First-principles data

Crystal & Case & Theory & Remark & Shortest F(adsorbate)–Mo(surface) bond length [Å] & Longest F–Mo(surf) bond length [Å] & Vertical position with respect to the top non-H surface atom prior to adsorption [Å] \\
\hline
Mo(110), with half a layer of O in threefold hollows (2×1) & F atom (bonded to 3 Mo of the surface) of reacted HF (split into F (on Mo) and H (on Mo)), coverage 0.89 per nm² & r2SCAN+rVV10 & other products may be lower & 2.12 & 2.29 & 0.3 \\